{"formula": "orthorhombic tetratantalum hafnium pentacarbide", "sg": "Immm", "case": "neutral C self-interstitial (C_i), 30-atom cell, from the pure elements", "xc": "r²SCAN", "remark": "doubtful: it includes the strain energy of another functional's geometry", "E_f [eV]": 4.94}